Simulation summary

r2SCAN gives Li6CaHfO6 (R3) a total magnetic moment per atom of 0.00 μB per atom. r2SCAN+rVV10 gives PbIBr (Pnma) a ρ of 6.81 g cm⁻³, an E_compound − E_competing phases of -2 meV per atom and a cohesive energy of the solid of 2.91 eV per atom.